Computed values

Compound & Space group & System & Theory & Remark & Result \\
\hline
bare Cu(100) surface & - & N atom (in N2; bonded to N) of reacted N2O (split into N2 (on Cu) and O (on Cu)), coverage 0.99 per nm² & PBEsol ΔSCF on r²SCAN+rVV10 geometries & other products may be lower & N 1s binding energy (referenced to the Fermi level, calibrated to one measured line) 399.60 eV \\
the reaction Al(C2H5)2(EtCp)* → Al(C2H5)(EtCp)* + C2H5* on Al-terminated NiAl(100) & - & - & harmonic transition-state theory on r²SCAN+rVV10//rev-vdW-DF2 & the same calculation in rev-vdW-DF2 missed its lab check on barriers & log₁₀ of the surface reaction probability per collision from the gas phase at 300 °C 0.0 \\
hydroxylated α-Al2O3(1-102) (4.1 terminal OH/nm², 4.1 bridging OH/nm²) & - & C atom (bonded to 3 H and O) of intact adsorbed MeOH, coverage 0.82 per nm² & HSE06 ΔSCF on r²SCAN+rVV10 geometries & - & C 1s binding energy (referenced to the vacuum level of the adsorbate-free surface, calibrated to one measured line) 291.98 eV \\
the reaction Al(CH3)2Cl* → Al(CH3)2* + Cl* on Al-terminated Al3Ta(110) precovered with 5.7 I per nm² & - & 1.4 nm² cell & harmonic transition-state theory on rev-vdW-DF2 & this method missed its lab check on clean surfaces' barriers; the layer rearranges into a higher form than its reference, and a lower one may exist; any barrier to entering the layer is left out; may be too fast, as any rise to the separated fragments isn't counted & log10 of the reactive sticking probability at 300 °C, assuming no blocking by the layer -2.5 \\
Ru(CH3CH(CH2)CH3)F4(ad) + H(ad) → RuF4(ad) + CH3CH(CH3)CH3(ad) (RuAl(110) slab, Al/Ru termination) & - & - & harmonic transition-state theory on RPBE//rev-vdW-DF2 & a much lower path may exist & log10 k_fwd (s⁻¹ per site, unit coverages) at 200 °C -5.0; log10 k_fwd (s⁻¹ per site, unit coverages) at 300 °C -1.9; log10 k_fwd (s⁻¹ per site, unit coverages) at 400 °C 0.3; log10(k_rev/s⁻¹) at 300 °C, per site at unit coverages -5.3 \\
a-InGaO (In:Ga = 2:1) & - & O atom (neighbours Ga at 1.84 Å (which has 4 O), In at 2.14 Å (5 O), In at 2.15 Å (6 O)), defect-free, quenched sample 6, 1 eV broadening, energy scale calibrated to ZnO's measured peak & LAK with a full core hole on r²SCAN geometries & not checked against measurements; a learned potential made the glass & O K-edge XANES peak height (absolute cross section, peak 1 of 4) 1.01 Mb; oxygen K-edge photoabsorption cross section at peak 2 of 4 0.63 Mb; O K-edge absorption cross section at the 3rd of 4 peaks 0.66 Mb; O K-edge absorption cross section at the 4th of 4 peaks 0.36 Mb \\
diffusion of the interstitial N along the coincidence interface of tetragonal MoSi2(110) with N-terminated TiN(111) & - & matched at 4:9 surface cells, rotated by 0.1°, TiN strained by 0.9% and 0.6% & r2SCAN & this method missed its lab check; an idealized interface & point-defect segregation energy from bulk MoSi2 (negative if exothermic) -3.41 eV \\
GaAl7N8 & Cm & Nb on Al's site, an ordered alloy, on the 4b site with 4 N neighbours at a mean 1.89 Å & HSE06 & less sure for a partly filled d or f shell; a charge may not be stable; the host's gap may be too narrow & transition level ε(0/−1) measured from the VBM 5.12 eV; transition level ε(0/−1) measured down from the CBM 0.10 eV \\
otherwise clean AlAs(110) & - & reaction Al(CH3)2* → AlCH3* + CH3* (decomposition of an adsorbed fragment; the group's CH3 moves to a surface Al atom that is bonded to its site, and its Al atom bonds to a surface As atom that is two bonds from its site) at two bonded surface atoms (Al-CH3 and As-Al(CH3)2), 1.36 nm² cell & transition-state theory on HSE06-D3(BJ)//r²SCAN+rVV10 & r2SCAN+rVV10 missed its lab check on barriers; the surface rearranged as it relaxed & log10[k(400 °C)/s⁻¹], starting from the first state of the path 10.6; log10[k(550 °C)/s⁻¹], starting from the first state of the path 11.1; log10[k(700 °C)/s⁻¹], starting from the first state of the path 11.4 \\
amorphous In-Ga-Zn oxide (In:Ga:Zn = 1:4:1) & - & O atom (bonded to 1 In, 1 Ga and 1 Zn; 3.38 Å from the defect) at an O vacancy with one H 2.6 Å away (charge -1; as H on metal; the missing O was bonded to 1 In and 2 Ga; the metals nearest to the vacant site are Ga at 1.4 Å, In at 1.9 Å, Ga at 2.1 Å, Zn at 3.1 Å and Ga at 3.4 Å) & LAK on r²SCAN geometries & such values missed their lab check; a learned potential made the glass; metals trap two of the electrons, and in HSE06 such forms are almost never as stable as charge +1; the sign means little, as η is near 1 & ¹⁷O quadrupolar coupling constant C_Q 4.92 MHz \\
pristine Al(110) after an uptake of 6.7 F atoms nm⁻² & - & recoil ejection of F from the surface, kick along the outward normal to the F atom, which has 1 F-Al bond to the surface and is outermost, 0.90 nm² cell at 0 K & RPBE on r²SCAN geometries & the same calculation in r2SCAN missed its lab check on differences between elements' cohesive energies & unrelaxed removal energy of neutral F (all atoms fixed) 6.90 eV \\
TaC & Fm-3m & Nb_i & r2SCAN & - & q_Bader(Nb) 0.99 e; atomic magnetic moment of niobium 0 μ_B; relaxation volume 28.5 Å³; nearest Nb–C separation 2.02 angstrom; nearest Nb–Ta separation 2.25 angstrom \\
rutile TiO2 & P4_2/mnm & Al_Ti, net spin 1 μB at charge 0 and 0 μB at charge -1 & HSE06 & depends on the cell's size; the host also self-traps holes; such energies were too low in their lab check & vertical photoionization energy for hole emission from charge state 0 1.82 eV \\
gas-phase dissociative ionization e⁻ + V(NMe2)2 → V(NMe2) + NMe2⁺ (rearranged) + 2 e⁻ & - & - & PBE0-D3(BJ)//ωB97X-D3(BJ) & not checked against measurements & 0 K thermochemical threshold energy 8.96 eV \\
decomposition of adsorbed Rh(CH2CHCH2)(CO)2 to adsorbed Rh(CO)2 and adsorbed CH2CHCH2 on the Rh(100) surface & - & - & r²SCAN+rVV10//rev-vdW-DF2 & this method puts whole depositions too far uphill & energy of reaction with all species adsorbed separately -0.38 eV \\
Q³ α-cristobalite SiO2(101) surface (4.9 SiOH nm⁻²) & - & band of the O-H stretch of OH bonded to Mo (one mode per cell) at the reacting site after the step O-MoCl3(OH)* + H2O → O-MoCl2(OH)2* + HCl (earlier: MoCl5 binds at O-H and loses Cl as HCl, then H2O replaces the grafted group's Cl with OH, releasing HCl), 1.6 nm² cell & rev-vdW-DF2 & such values missed their lab check in r2SCAN+rVV10; the product may have lower forms & ω_harm 3565 1/cm \\